Relaxed structures from a DFT study of these cases:
- methoxo(methyl)bis(methylcyclopentadienyl)hafnium adsorbed on dried amorphous SiO2, with strained, exposed Si and 1.4 free OH per nm²
- the reaction Hf(MeCp)2Me(OMe) → Hf(MeCp)2(OMe)* + Me* (opening one of the surface's Si-O bonds; Hf(MeCp)2Me(OMe) = methoxo(methyl)bis(methylcyclopentadienyl)hafnium) on dried amorphous SiO2, with strained, exposed Si and 1.4 free OH per nm²
- the reaction O-H* + Hf(MeCp)2Me(OMe) → O-Hf(MeCp)2Me* + MeOH (Hf(MeCp)2Me(OMe) = methoxo(methyl)bis(methylcyclopentadienyl)hafnium) on dried amorphous SiO2, with strained, exposed Si and 1.4 free OH per nm²
- the reaction O-H* + Hf(MeCp)2Me(OMe) → O-Hf(MeCp)2(OMe)* + CH4 (Hf(MeCp)2Me(OMe) = methoxo(methyl)bis(methylcyclopentadienyl)hafnium) on dried amorphous SiO2, with strained, exposed Si and 1.4 free OH per nm²

They can include metastable forms and reference structures, such as a clean host or a free molecule. Learned potentials proposed many of the starting structures, and made any amorphous part.

A slab (C14H28HfO59Si29), relaxed in r2SCAN+rVV10 with the first 34 atoms held:
131
Lattice="12.0481 0 0 -0.1842 12.0409 0 0 0 32.5" pbc="T T F"
H 6.495 8.504 6
H 1.397 2.37 6.221
H 5.891 4.253 6.189
H 11.44 11.547 6.236
O 0.269 11.59 6.618
O 0.771 2.226 6.933
O 8.161 3.645 7.092
H 10.634 4.226 7.212
Si 6.606 3.958 7.436
Si 6.571 8.685 7.449
Si 0.771 0.764 7.654
O 7.192 10.182 7.744
H 2.94 4.14 7.884
Si 9.444 3.98 8.027
O 5.941 2.668 8.148
O 7.549 7.546 8.092
O 5.076 8.57 8.086
O 2.237 0.405 8.21
O 6.488 5.182 8.481
O 9.145 0.083 8.704
O 11.695 0.874 8.784
O 9.067 5.368 8.81
O 3.884 10.753 8.875
O 9.703 2.679 8.951
Si 7.654 6.183 8.968
Si 7.948 10.878 9
Si 3.326 0.06 9.346
Si 10.2 1.178 9.301
Si 4.285 9.267 9.312
O 8.806 9.659 9.647
O 2.968 8.441 9.835
O 6.863 11.426 10.101
O 5.329 9.28 10.562
O 2.308 11.819 10.685
Si 2.934 4.276 9.349
O 3.012 5.874 9.481
O 4.487 1.144 9.654
Si 5.339 2.519 9.66
O 4.294 3.694 9.999
O 1.687 3.631 10.194
O 7.368 6.433 10.533
Si 2.872 7.024 10.574
O 6.498 2.687 10.794
O 10.425 1.098 10.877
O 1.433 6.804 11.285
Si 9.138 9.538 11.262
O 4.153 7.052 11.586
O 9.066 3.236 11.687
O 9.05 8.004 11.741
O 10.553 10.164 11.725
Si 7.067 11.602 11.684
Si 1.305 3.298 11.753
O 8.058 0.937 11.863
Si 7.629 2.5 11.942
O 11.745 3.14 11.925
Si 5.067 8.367 11.915
Si 10.374 2.281 11.974
Si 7.774 7.031 11.972
O 7.976 10.328 12.066
Si 2.029 0.27 12.161
O 2.043 1.908 12.188
O 6.475 7.857 12.528
O 0.331 11.875 12.535
O 1.762 4.599 12.655
O 5.789 11.831 12.665
Si 1.246 6.154 12.759
O 8.174 5.907 13.044
O 4.249 9.28 12.953
Si 11.367 10.706 13.027
H 4.877 4.39 13.055
O 2.859 11.593 13.222
O 10.156 1.514 13.365
O 7.128 2.77 13.448
O 11.792 6.15 13.361
O 0.266 9.484 13.527
H 4.228 1.839 13.689
O 2.017 7.268 13.693
H 4.122 5.659 14.024
Si 3.627 10.362 13.968
C 4.678 4.721 14.075
O 10.313 11.249 14.191
Si 9.357 0.417 14.292
O 7.734 11.602 14.283
Si 6.113 11.966 14.302
Si 1.265 8.55 14.409
C 3.732 2.332 14.508
H 5.633 4.948 14.551
Si 8.503 5.634 14.62
C 3.891 3.698 14.83
O 4.898 10.966 14.833
O 8.627 4.061 14.922
O 2.501 9.544 14.873
Si 7.684 2.634 15.031
O 9.86 6.441 15.045
Si 11.469 6.418 14.954
O 6.238 1.298 15.17
H 6.883 7.064 15.21
H 2.511 0.712 15.434
O 8.878 1.528 15.416
C 2.84 1.739 15.428
O 0.213 7.79 15.423
O 7.293 6.254 15.523
H 11.771 4.358 15.754
C 3.061 3.953 15.948
O 0.048 5.252 15.893
C 2.418 2.759 16.324
H 2.927 4.914 16.417
O 6.921 3.096 16.48
Hf 4.815 2.297 16.789
H 6.626 10.839 16.878
H 3.986 11.245 16.987
H 1.718 2.653 17.137
H 7.803 0.209 17.272
H 8.778 3.586 17.277
H 7.532 4.857 17.415
H 5.147 5.081 17.391
C 7.727 3.79 17.466
C 6.844 11.58 17.647
C 4.278 12.027 17.668
C 4.858 4.233 18.023
C 5.795 0.275 18.055
H 2.514 0.824 18.343
C 3.591 0.837 18.394
H 7.45 3.406 18.441
H 3.878 4.472 18.447
H 7.253 11.041 18.505
H 5.554 4.199 18.864
C 5.736 1.346 18.971
C 4.378 1.686 19.191
H 6.585 1.805 19.455
H 4.019 2.462 19.847

A slab (C14H28HfO59Si29), relaxed in r2SCAN+rVV10 with the first 34 atoms held:
131
Lattice="12.0481 0 0 -0.1842 12.0409 0 0 0 32.5" pbc="T T F"
H 6.495 8.504 6
H 1.397 2.37 6.221
H 5.891 4.253 6.189
H 11.44 11.547 6.236
O 0.269 11.59 6.618
O 0.771 2.226 6.933
O 8.161 3.645 7.092
H 10.634 4.226 7.212
Si 6.606 3.958 7.436
Si 6.571 8.685 7.449
Si 0.771 0.764 7.654
O 7.192 10.182 7.744
H 2.94 4.14 7.884
Si 9.444 3.98 8.027
O 5.941 2.668 8.148
O 7.549 7.546 8.092
O 5.076 8.57 8.086
O 2.237 0.405 8.21
O 6.488 5.182 8.481
O 9.145 0.083 8.704
O 11.695 0.874 8.784
O 9.067 5.368 8.81
O 3.884 10.753 8.875
O 9.703 2.679 8.951
Si 7.654 6.183 8.968
Si 7.948 10.878 9
Si 3.326 0.06 9.346
Si 10.2 1.178 9.301
Si 4.285 9.267 9.312
O 8.806 9.659 9.647
O 2.968 8.441 9.835
O 6.863 11.426 10.101
O 5.329 9.28 10.562
O 2.308 11.819 10.685
Si 2.95 4.282 9.364
O 3.045 5.876 9.539
Si 5.341 2.511 9.637
O 4.491 1.139 9.655
O 4.307 3.683 10.007
O 1.709 3.642 10.225
O 7.368 6.44 10.537
O 6.599 2.701 10.635
Si 2.865 7.043 10.609
O 10.447 1.067 10.891
Si 9.174 9.528 11.238
O 1.413 6.826 11.3
O 10.668 10.069 11.506
O 9.193 3.232 11.609
O 4.106 7.123 11.667
Si 7.129 11.625 11.679
O 8.094 0.974 11.834
Si 7.73 2.544 11.761
Si 1.346 3.304 11.787
O 9.034 8.007 11.77
Si 10.429 2.224 12.029
O 11.807 3.07 11.971
Si 7.746 7.046 11.979
Si 5.05 8.429 11.951
O 8.072 10.38 12.075
Si 2.053 0.307 12.156
O 2.133 1.943 12.238
O 0.334 11.926 12.447
O 6.461 7.894 12.539
O 1.746 4.626 12.691
O 5.853 11.841 12.662
Si 1.191 6.168 12.766
Si 11.371 10.71 12.826
O 4.303 9.376 13.019
O 8.078 5.91 13.077
O 7.175 3.011 13.178
O 11.713 6.163 13.326
O 2.844 11.653 13.259
O 0.3 9.532 13.407
O 10.154 1.601 13.494
O 1.946 7.264 13.737
O 10.192 11.196 13.811
Si 3.625 10.449 14.022
Si 6.299 0.075 14.281
Si 1.208 8.598 14.363
O 7.729 11.756 14.423
Si 9.467 0.439 14.489
Si 8.231 5.768 14.693
Si 7.42 2.723 14.753
O 6.162 1.599 14.906
Si 11.373 6.414 14.915
H 6.672 7.338 14.884
O 2.466 9.573 14.861
O 4.875 11.159 14.872
O 9.778 6.157 15.103
O 7.743 4.283 15.206
O 0.046 7.871 15.324
O 8.65 1.858 15.406
O 7.299 6.868 15.441
O 0.027 5.282 15.847
H 11.203 10.622 15.769
H 0.205 0.132 15.939
H 8.797 9.917 15.884
O 10.185 0.256 16.028
H 0.875 5.499 16.238
C 11.215 11.58 16.277
H 11.624 2.567 16.412
C 8.834 9.684 16.949
H 6.37 11.262 16.878
H 9.759 4.349 17.035
H 8.193 8.811 17.096
H 9.85 9.39 17.211
H 6.293 2.463 17.267
H 11.289 11.413 17.348
C 11.135 2.651 17.371
H 7.41 3.827 17.44
Hf 8.994 1.384 17.625
C 10.149 3.594 17.696
C 7.092 11.454 17.656
C 7.197 2.814 17.779
C 8.34 10.803 17.802
C 11.313 1.803 18.494
H -0.015 1.005 18.587
C 7.061 0.233 18.786
H 6.917 2.904 18.833
H 6.174 0.811 18.98
C 9.734 3.35 19.03
C 8.941 11.313 18.975
H 9.892 10.995 19.379
C 10.478 2.267 19.543
C 8.203 0.164 19.601
H 8.989 3.911 19.572
H 8.33 0.657 20.55
C 10.534 1.817 20.964
H 10.627 0.733 21.057
H 9.656 2.138 21.525
H 11.408 2.259 21.451

A slab (C14H28HfO59Si29), relaxed in r2SCAN+rVV10 with the first 34 atoms held:
131
Lattice="12.0481 0 0 -0.1842 12.0409 0 0 0 32.5" pbc="T T F"
H 6.495 8.504 6
H 1.397 2.37 6.221
H 5.891 4.253 6.189
H 11.44 11.547 6.236
O 0.269 11.59 6.618
O 0.771 2.226 6.933
O 8.161 3.645 7.092
H 10.634 4.226 7.212
Si 6.606 3.958 7.436
Si 6.571 8.685 7.449
Si 0.771 0.764 7.654
O 7.192 10.182 7.744
H 2.94 4.14 7.884
Si 9.444 3.98 8.027
O 5.941 2.668 8.148
O 7.549 7.546 8.092
O 5.076 8.57 8.086
O 2.237 0.405 8.21
O 6.488 5.182 8.481
O 9.145 0.083 8.704
O 11.695 0.874 8.784
O 9.067 5.368 8.81
O 3.884 10.753 8.875
O 9.703 2.679 8.951
Si 7.654 6.183 8.968
Si 7.948 10.878 9
Si 3.326 0.06 9.346
Si 10.2 1.178 9.301
Si 4.285 9.267 9.312
O 8.806 9.659 9.647
O 2.968 8.441 9.835
O 6.863 11.426 10.101
O 5.329 9.28 10.562
O 2.308 11.819 10.685
Si 3 4.279 9.363
O 3.078 5.873 9.532
Si 5.359 2.492 9.63
O 4.485 1.139 9.658
O 4.361 3.689 10.019
O 1.771 3.616 10.216
O 6.682 2.595 10.545
O 7.375 6.422 10.544
Si 2.869 7.037 10.603
O 10.405 1.045 10.885
Si 9.171 9.511 11.24
O 1.414 6.79 11.281
O 10.664 10.042 11.526
O 9.196 3.195 11.701
O 4.104 7.119 11.665
Si 7.122 11.609 11.691
Si 7.714 2.537 11.764
Si 1.367 3.288 11.765
O 9.025 7.992 11.774
O 11.818 3.087 11.867
O 8.067 0.966 11.987
Si 10.474 2.201 12.021
Si 7.733 7.036 11.994
Si 5.045 8.426 11.952
O 8.079 10.376 12.075
Si 2.038 0.277 12.162
O 2.106 1.914 12.256
O 6.456 7.899 12.524
O 0.327 11.87 12.454
O 1.754 4.602 12.685
O 5.853 11.768 12.691
Si 1.194 6.143 12.754
Si 11.336 10.684 12.862
O 6.976 3.146 13.041
O 4.282 9.359 13.021
O 8.05 5.911 13.111
O 11.715 6.117 13.321
O 2.826 11.628 13.27
O 10.406 1.497 13.455
O 0.246 9.509 13.483
O 1.94 7.256 13.707
O 10.143 11.154 13.849
Si 3.609 10.424 14.034
Si 6.293 0.032 14.311
Si 9.425 0.493 14.42
Si 1.195 8.555 14.38
O 7.712 11.699 14.543
Si 7.338 2.753 14.574
Si 8.205 5.735 14.725
O 6.136 1.6 14.828
Si 11.37 6.351 14.912
O 2.45 9.541 14.875
O 4.85 11.134 14.895
O 8.665 1.956 14.955
H 12.005 0.851 15.093
O 9.766 6.098 15.103
O 7.607 4.265 15.205
O 0.057 7.785 15.341
H 6.404 6.81 15.447
O 7.358 6.861 15.534
H 11.766 4.377 15.836
O 0.093 5.261 15.846
H 10.37 9.601 15.84
H 11.787 11.268 15.822
C 11.654 0.263 15.94
O 10.209 0.344 16.006
H 7.731 9.504 16.002
H 10.17 2.871 16.622
C 8.405 9.497 16.843
C 9.809 9.555 16.76
H 0.014 0.672 16.859
H 6.347 11.379 17.019
H 6.923 1.052 17.231
H 11.752 2.907 17.446
C 10.672 2.97 17.59
C 7.062 0.051 17.652
H 0.378 10.064 17.741
Hf 9.07 11.692 17.828
H 10.452 3.967 17.976
C 10.349 9.576 18.071
C 8.052 9.454 18.21
H 0.094 8.479 18.431
C 11.796 9.516 18.443
H 6.548 0.055 18.619
C 10.209 1.928 18.556
H 7.049 9.411 18.604
H 8.068 2.441 18.828
H -0.005 0.724 18.983
C 9.243 9.503 18.967
C 10.99 0.899 19.149
C 8.908 1.818 19.093
H -0.076 9.914 19.444
C 8.891 0.758 20.033
H 9.31 9.458 20.044
C 10.183 0.198 20.076
H 8.037 0.432 20.606
H 10.326 11.431 20.709

A slab (C14H28HfO59Si29), relaxed in r2SCAN+rVV10 with the first 34 atoms held:
131
Lattice="12.0481 0 0 -0.1842 12.0409 0 0 0 32.5" pbc="T T F"
H 6.495 8.504 6
H 1.397 2.37 6.221
H 5.891 4.253 6.189
H 11.44 11.547 6.236
O 0.269 11.59 6.618
O 0.771 2.226 6.933
O 8.161 3.645 7.092
H 10.634 4.226 7.212
Si 6.606 3.958 7.436
Si 6.571 8.685 7.449
Si 0.771 0.764 7.654
O 7.192 10.182 7.744
H 2.94 4.14 7.884
Si 9.444 3.98 8.027
O 5.941 2.668 8.148
O 7.549 7.546 8.092
O 5.076 8.57 8.086
O 2.237 0.405 8.21
O 6.488 5.182 8.481
O 9.145 0.083 8.704
O 11.695 0.874 8.784
O 9.067 5.368 8.81
O 3.884 10.753 8.875
O 9.703 2.679 8.951
Si 7.654 6.183 8.968
Si 7.948 10.878 9
Si 3.326 0.06 9.346
Si 10.2 1.178 9.301
Si 4.285 9.267 9.312
O 8.806 9.659 9.647
O 2.968 8.441 9.835
O 6.863 11.426 10.101
O 5.329 9.28 10.562
O 2.308 11.819 10.685
Si 2.979 4.278 9.367
O 3.06 5.873 9.541
Si 5.354 2.5 9.632
O 4.489 1.139 9.658
O 4.342 3.687 10.016
O 1.749 3.622 10.228
O 7.388 6.421 10.547
O 6.665 2.643 10.561
Si 2.867 7.04 10.611
O 10.411 1.039 10.879
Si 9.169 9.528 11.246
O 1.421 6.798 11.307
O 10.651 10.08 11.546
O 9.207 3.193 11.708
O 4.106 7.123 11.668
Si 7.112 11.62 11.686
Si 7.717 2.548 11.764
Si 1.364 3.282 11.782
O 9.032 8.006 11.776
O 8.061 0.975 11.943
O 11.82 3.054 11.919
Si 10.466 2.174 12.032
Si 7.75 7.038 11.996
Si 5.056 8.425 11.95
O 8.067 10.386 12.078
Si 2.043 0.283 12.162
O 2.133 1.919 12.254
O 6.463 7.888 12.526
O 0.329 11.899 12.468
O 1.755 4.597 12.7
O 5.831 11.81 12.67
Si 1.204 6.141 12.776
Si 11.36 10.691 12.881
O 4.314 9.372 13.02
O 7.009 3.129 13.073
O 8.078 5.922 13.12
O 11.727 6.117 13.347
O 2.834 11.634 13.271
O 10.356 1.414 13.432
O 0.326 9.515 13.404
O 1.951 7.241 13.742
O 10.206 11.112 13.936
Si 3.627 10.43 14.027
Si 6.288 0.053 14.289
Si 1.22 8.574 14.364
Si 9.422 0.441 14.45
O 7.698 11.697 14.471
Si 7.399 2.746 14.602
Si 8.247 5.75 14.733
H 0.389 1.718 14.818
O 6.181 1.603 14.877
Si 11.398 6.406 14.934
O 2.485 9.538 14.862
O 4.856 11.16 14.891
O 8.717 1.938 14.997
O 9.804 6.107 15.13
O 7.679 4.267 15.216
H 6.484 6.985 15.309
O 0.023 7.883 15.316
H 11.345 2.978 15.352
O 7.409 6.883 15.542
H 1.964 0.317 15.687
C 0.117 2.33 15.682
H 0.105 4.467 15.713
H 1.008 2.909 15.947
O 0.182 5.41 15.909
O 9.973 0.123 16.126
H 0.088 10.317 16.133
H 9.903 10.076 16.185
H 8.292 10.769 16.489
C 1.56 0.021 16.641
C 9.358 10.887 16.666
H 9.403 3.46 16.942
C 0.494 10.987 16.874
H 7.778 1.147 17.254
Hf 11.45 1.044 17.355
H 9.542 10.891 17.741
C 9.877 2.986 17.788
C 1.801 0.659 17.88
H 2.42 1.531 18.033
H 11.769 4.136 18
C 8.006 1.273 18.313
C 11.135 3.331 18.34
H 11.016 9.17 18.271
C 0.204 10.927 18.264
C 9.35 1.892 18.51
H 7.235 1.92 18.739
H 7.93 0.304 18.808
C 0.9 11.996 18.876
C 11.517 9.835 18.974
C 11.408 2.436 19.394
C 10.317 1.526 19.485
H 0.179 9.229 19.542
H 10.778 10.213 19.685
H 1.079 0.174 19.933
H 0.239 2.443 20.019
H 10.21 0.73 20.209

A slab (C14H28HfO59Si29), relaxed in r2SCAN+rVV10 with the first 34 atoms held:
131
Lattice="12.0481 0 0 -0.1842 12.0409 0 0 0 32.5" pbc="T T F"
H 6.495 8.504 6
H 1.397 2.37 6.221
H 5.891 4.253 6.189
H 11.44 11.547 6.236
O 0.269 11.59 6.618
O 0.771 2.226 6.933
O 8.161 3.645 7.092
H 10.634 4.226 7.212
Si 6.606 3.958 7.436
Si 6.571 8.685 7.449
Si 0.771 0.764 7.654
O 7.192 10.182 7.744
H 2.94 4.14 7.884
Si 9.444 3.98 8.027
O 5.941 2.668 8.148
O 7.549 7.546 8.092
O 5.076 8.57 8.086
O 2.237 0.405 8.21
O 6.488 5.182 8.481
O 9.145 0.083 8.704
O 11.695 0.874 8.784
O 9.067 5.368 8.81
O 3.884 10.753 8.875
O 9.703 2.679 8.951
Si 7.654 6.183 8.968
Si 7.948 10.878 9
Si 3.326 0.06 9.346
Si 10.2 1.178 9.301
Si 4.285 9.267 9.312
O 8.806 9.659 9.647
O 2.968 8.441 9.835
O 6.863 11.426 10.101
O 5.329 9.28 10.562
O 2.308 11.819 10.685
Si 2.951 4.282 9.364
O 3.046 5.876 9.54
Si 5.341 2.511 9.637
O 4.491 1.139 9.656
O 4.308 3.684 10.007
O 1.711 3.641 10.227
O 7.366 6.441 10.536
O 6.598 2.7 10.636
Si 2.866 7.043 10.61
O 10.446 1.066 10.89
Si 9.175 9.528 11.237
O 1.415 6.825 11.301
O 10.67 10.068 11.502
O 9.193 3.231 11.609
O 4.109 7.123 11.666
Si 7.13 11.624 11.679
O 8.093 0.974 11.836
Si 7.729 2.543 11.763
Si 1.346 3.303 11.789
O 9.035 8.007 11.77
Si 10.429 2.223 12.028
O 11.806 3.07 11.97
Si 7.748 7.046 11.978
Si 5.051 8.429 11.952
O 8.073 10.38 12.074
Si 2.053 0.307 12.157
O 2.132 1.943 12.243
O 0.334 11.926 12.447
O 6.464 7.898 12.54
O 1.744 4.626 12.693
O 5.854 11.84 12.663
Si 1.191 6.168 12.767
Si 11.372 10.708 12.823
O 4.305 9.375 13.02
O 8.079 5.911 13.076
O 7.178 3.012 13.18
O 11.712 6.165 13.325
O 2.845 11.653 13.259
O 0.302 9.532 13.403
O 10.156 1.6 13.493
O 1.946 7.263 13.74
O 10.191 11.193 13.806
Si 3.626 10.449 14.023
Si 6.301 0.073 14.283
Si 1.208 8.598 14.363
O 7.731 11.753 14.424
Si 9.47 0.437 14.487
Si 8.225 5.766 14.693
Si 7.424 2.722 14.756
O 6.165 1.597 14.908
Si 11.368 6.418 14.913
H 6.738 7.406 14.863
O 2.466 9.573 14.86
O 4.876 11.158 14.873
O 9.772 6.166 15.1
O 7.751 4.28 15.21
O 0.043 7.875 15.322
O 8.653 1.854 15.406
O 7.268 6.847 15.437
O 0.02 5.287 15.848
H 11.215 10.623 15.76
H 0.214 0.138 15.901
H 8.798 9.914 15.874
O 10.195 0.255 16.021
H 0.869 5.503 16.236
C 11.231 11.586 16.259
H 11.625 2.573 16.4
C 8.842 9.68 16.939
H 6.376 11.254 16.883
H 9.752 4.342 17.033
H 8.204 8.805 17.091
H 9.86 9.386 17.194
H 6.304 2.457 17.268
H 11.322 11.43 17.33
C 11.141 2.653 17.361
H 7.417 3.823 17.448
Hf 9.006 1.381 17.622
C 10.152 3.59 17.693
C 7.102 11.447 17.657
C 7.207 2.808 17.782
C 8.352 10.797 17.795
C 11.33 1.805 18.482
H 0.008 1.012 18.57
C 7.077 0.226 18.787
H 6.925 2.894 18.837
H 6.19 0.802 18.988
C 9.747 3.343 19.03
C 8.96 11.309 18.965
H 9.913 10.991 19.363
C 10.5 2.264 19.537
C 8.224 0.159 19.596
H 9.001 3.9 19.575
H 8.356 0.651 20.544
H 10.653 0.726 21.046
C 10.565 1.81 20.957
H 11.444 2.246 21.438
H 9.692 2.134 21.524

A slab (C14H28HfO59Si29), relaxed in r2SCAN+rVV10 with the first 34 atoms held:
131
Lattice="12.0481 0 0 -0.1842 12.0409 0 0 0 32.5" pbc="T T F"
H 6.495 8.504 6
H 1.397 2.37 6.221
H 5.891 4.253 6.189
H 11.44 11.547 6.236
O 0.269 11.59 6.618
O 0.771 2.226 6.933
O 8.161 3.645 7.092
H 10.634 4.226 7.212
Si 6.606 3.958 7.436
Si 6.571 8.685 7.449
Si 0.771 0.764 7.654
O 7.192 10.182 7.744
H 2.94 4.14 7.884
Si 9.444 3.98 8.027
O 5.941 2.668 8.148
O 7.549 7.546 8.092
O 5.076 8.57 8.086
O 2.237 0.405 8.21
O 6.488 5.182 8.481
O 9.145 0.083 8.704
O 11.695 0.874 8.784
O 9.067 5.368 8.81
O 3.884 10.753 8.875
O 9.703 2.679 8.951
Si 7.654 6.183 8.968
Si 7.948 10.878 9
Si 3.326 0.06 9.346
Si 10.2 1.178 9.301
Si 4.285 9.267 9.312
O 8.806 9.659 9.647
O 2.968 8.441 9.835
O 6.863 11.426 10.101
O 5.329 9.28 10.562
O 2.308 11.819 10.685
Si 2.978 4.291 9.351
O 3.085 5.882 9.515
O 4.486 1.138 9.65
Si 5.339 2.503 9.634
O 4.328 3.689 10.009
O 1.734 3.641 10.187
O 6.588 2.636 10.649
O 7.4 6.397 10.557
Si 2.868 7.038 10.593
O 10.445 1.067 10.871
O 1.398 6.808 11.233
Si 9.109 9.526 11.276
O 9.155 3.238 11.553
Si 1.35 3.321 11.743
O 4.095 7.118 11.664
O 10.523 10.168 11.725
Si 7.062 11.617 11.684
Si 7.718 2.515 11.773
O 9.015 7.997 11.785
O 8.099 0.935 11.886
Si 10.442 2.288 11.925
O 11.795 3.147 11.858
Si 7.746 7.002 12.02
Si 5.051 8.415 11.954
O 7.951 10.334 12.084
Si 2.023 0.294 12.159
O 2.087 1.936 12.207
O 6.454 7.86 12.525
O 0.308 11.909 12.498
O 1.743 4.639 12.643
O 5.78 11.904 12.644
Si 1.176 6.182 12.713
O 4.312 9.382 13.011
Si 11.327 10.759 13.013
O 7.188 2.98 13.199
O 8.092 5.906 13.164
O 10.209 1.585 13.34
O 11.709 6.162 13.281
O 2.82 11.639 13.254
O 0.204 9.552 13.571
O 1.928 7.304 13.652
Si 3.598 10.428 14.019
O 10.242 11.323 14.142
Si 9.315 0.516 14.227
H 3.719 5.434 14.247
Si 6.249 0.065 14.277
H 3.713 3.662 14.332
O 7.68 11.696 14.326
Si 1.187 8.566 14.41
H 2.057 2.089 14.783
Si 7.51 2.647 14.762
Si 8.298 5.672 14.781
C 3.822 4.58 14.92
Si 11.448 6.292 14.91
O 2.459 9.547 14.856
O 4.84 11.161 14.868
O 6.232 1.563 14.98
O 9.848 6.087 15.13
O 8.793 1.737 15.237
H 0.78 0.988 15.297
H 0.487 2.728 15.296
O 7.835 4.166 15.281
H 4.834 4.606 15.339
O 0.1 7.748 15.362
C 1.239 1.963 15.493
O 7.303 6.632 15.629
H 7.424 7.58 15.552
H 1.122 5.021 15.701
O 0.137 5.106 15.71
O 2.85 4.649 15.949
H 3.551 7.243 16.253
H 3.773 1.159 16.731
C 1.737 2.022 16.897
H 5.412 2.899 17.107
H 5.071 7.021 17.119
C 4.034 7.343 17.227
C 2.986 1.557 17.355
H 5.72 4.606 17.491
H 4.035 8.405 17.49
H 1.196 6.653 17.615
C 5.19 3.704 17.817
Hf 2.968 4.058 17.855
C 1.03 2.513 18.027
H 0.039 2.946 18.003
C 1.927 6.296 18.326
C 3.32 6.538 18.263
C 3.036 1.704 18.768
H 5.626 3.409 18.777
C 1.82 2.274 19.185
H 3.868 1.436 19.401
C 1.659 5.471 19.443
C 3.91 5.854 19.353
H 4.965 5.831 19.578
H 0.686 5.114 19.746
C 2.891 5.199 20.085
H 1.546 2.523 20.198
H 3.033 4.593 20.967

A slab (H8O58Si29), relaxed in r2SCAN+rVV10 with the first 34 atoms held:
95
Lattice="12.0481 0 0 -0.1842 12.0409 0 0 0 32.5" pbc="T T F"
H 6.495 8.504 6
H 1.397 2.37 6.221
H 5.891 4.253 6.189
H 11.44 11.547 6.236
O 0.269 11.59 6.618
O 0.771 2.226 6.933
O 8.161 3.645 7.092
H 10.634 4.226 7.212
Si 6.606 3.958 7.436
Si 6.571 8.685 7.449
Si 0.771 0.764 7.654
O 7.192 10.182 7.744
H 2.94 4.14 7.884
Si 9.444 3.98 8.027
O 5.941 2.668 8.148
O 7.549 7.546 8.092
O 5.076 8.57 8.086
O 2.237 0.405 8.21
O 6.488 5.182 8.481
O 9.145 0.083 8.704
O 11.695 0.874 8.784
O 9.067 5.368 8.81
O 3.884 10.753 8.875
O 9.703 2.679 8.951
Si 7.654 6.183 8.968
Si 7.948 10.878 9
Si 3.326 0.06 9.346
Si 10.2 1.178 9.301
Si 4.285 9.267 9.312
O 8.806 9.659 9.647
O 2.968 8.441 9.835
O 6.863 11.426 10.101
O 5.329 9.28 10.562
O 2.308 11.819 10.685
Si 2.979 4.295 9.355
O 3.07 5.887 9.523
Si 5.341 2.505 9.635
O 4.484 1.142 9.652
O 4.336 3.698 10.005
O 1.747 3.641 10.206
O 6.594 2.642 10.647
O 7.39 6.406 10.551
Si 2.863 7.041 10.606
O 10.464 1.076 10.869
O 1.409 6.796 11.28
Si 9.112 9.528 11.276
O 9.172 3.244 11.541
O 4.1 7.123 11.666
O 10.527 10.166 11.725
Si 7.07 11.623 11.682
Si 7.736 2.518 11.759
Si 1.373 3.323 11.766
O 9.015 7.997 11.783
O 8.116 0.938 11.862
Si 10.459 2.297 11.921
O 11.813 3.158 11.88
Si 7.74 7.008 12.01
Si 5.051 8.421 11.956
O 7.956 10.339 12.085
Si 2.03 0.293 12.162
O 2.095 1.933 12.229
O 6.458 7.873 12.527
O 0.314 11.913 12.497
O 5.792 11.925 12.643
O 1.786 4.627 12.679
Si 1.208 6.165 12.767
O 4.317 9.387 13.013
Si 11.338 10.759 13.009
O 8.07 5.895 13.139
O 7.221 2.976 13.193
O 10.216 1.595 13.336
O 2.826 11.637 13.254
O 11.743 6.111 13.352
O 0.224 9.556 13.562
O 1.943 7.308 13.688
Si 3.609 10.435 14.025
O 10.254 11.327 14.139
Si 9.329 0.52 14.224
Si 6.259 0.08 14.278
O 7.693 11.711 14.318
Si 1.199 8.578 14.42
Si 7.534 2.648 14.754
Si 8.251 5.689 14.759
Si 11.403 6.35 14.95
O 2.47 9.559 14.869
O 4.856 11.169 14.864
O 6.255 1.576 14.985
O 9.793 6.144 15.103
O 8.819 1.743 15.243
O 7.851 4.169 15.28
H 7.199 7.562 15.388
O 0.085 7.783 15.364
O 7.222 6.623 15.583
O 0.102 5.256 15.884
H 11.721 4.407 16.009
